{"compound": "H₄SnNBr₃", "space_group": "R3", "method": "r²SCAN+rVV10", "calculated smallest direct gap [eV]": 2.084}
{"compound": "wolframite-type scandium tantalate", "method": "vdW-DF-cx", "calculated VBM–CBM gap [eV]": 4.1}